First-principles data

Task: estimate the r2SCAN+rVV10 result for MnYAsO (P4/nmm, #129).
Answer: ΔH_f -2.18 eV atom⁻¹

Q: What does DFT (r2SCAN) give for AlCo3 (Fm-3m, #225)?
A: The density ρ is 7.48 g/cm^3, the energy relative to the most stable decomposition products is 42 meV per atom, the cohesive energy is 4.67 eV atom⁻¹ and the Fermi-level density of states is 0.71 per eV per atom.